First-principles data

According to GGA-PBE, Ta2Nb2V2C5N in Pm (remark: doubtful: it includes the strain energy of another functional's geometry) has an enthalpy of mixing ΔH_mix from the P-6 end members TaNbVN3 and TaNbVC3 of -2.203 meV atom⁻¹.